[HSE06] Li3Lu2ScPt3Pb3 (Imm2, orthorhombic): E_form = -0.9 eV atom⁻¹
[PET-OMAD-S (machine-learned potential)] sodium selenoantimonate (I-42m, tetragonal): E_form = -0.6 eV atom⁻¹
[HSE06] double perovskite strontium aluminum tantalate: E_form = -3.2 eV atom⁻¹
[HSE06] LaNi2PO (Cmcm): E_form = -1.5 eV atom⁻¹
[OFR2] Mo3Ni2 (C2/m, monoclinic) (remark: doubtful: it includes the strain energy of another functional's geometry): E_form = 0.0 eV atom⁻¹
[PET-OMat-S (machine-learned potential)] MoPt2 (Fd-3m, cubic): E_form = 0.2 eV atom⁻¹
[r2SCAN] V2MoO8 (Cm, monoclinic): E_form = -2.3 eV atom⁻¹
[PBEsol] CaLa (P-6m2): E_form = 0.1 eV atom⁻¹
[optB86b-vdW] PtCuAl4 (R-3m): E_form = -0.5 eV atom⁻¹
[LDA] NiCu4 (I4/m, tetragonal): E_form = 0.0 eV atom⁻¹
[HSE06] V3PtGeSi3 (P4mm, tetragonal): E_form = -0.2 eV atom⁻¹
[LDA] YScN2 (C2/m, monoclinic) (remark: doubtful: it includes the strain energy of another functional's geometry): E_form = -2.1 eV atom⁻¹
[PBEsol] GeSi5C6 (Pmm2): E_form = -0.2 eV atom⁻¹
[PET-MAD-S 1.6+D3(BJ) (machine-learned potential)] I4Br3F (Imm2, orthorhombic): E_form = -0.5 eV atom⁻¹
[PBEsol] ordered Sn0.2Si0.4Ge0.4 (Cm, monoclinic): E_form = 0.1 eV atom⁻¹
[PBEsol] GaAl5P3As3 (Pmm2): E_form = -0.5 eV atom⁻¹
[SOGGA] MnHgCl2 (C2/m, monoclinic): E_form = -0.7 eV atom⁻¹
[LDA] TaNbVN3 (Amm2, orthorhombic) (remark: doubtful: it includes the strain energy of another functional's geometry): E_form = -1.5 eV atom⁻¹
[optB88-vdW] copper zinc silicon selenide (Pmn21, orthorhombic) (remark: doubtful: it includes the strain energy of another functional's geometry): E_form = -0.4 eV atom⁻¹
[LDA] NiCuAg3 (Cm, monoclinic) (remark: doubtful: it includes the strain energy of another functional's geometry): E_form = 0.2 eV atom⁻¹
[HSE06] RbNaMgO2 (C2/c, monoclinic): E_form = -1.8 eV atom⁻¹
[vdW-DF2] NiPdP (P-62m, hexagonal): E_form = -0.1 eV atom⁻¹
[PET-OMAD-S (machine-learned potential)] NbCu2Al3 (P4/mmm, tetragonal): E_form = -0.2 eV atom⁻¹
[HSE06] CaPdAuP2 (I-4m2, tetragonal): E_form = -0.7 eV atom⁻¹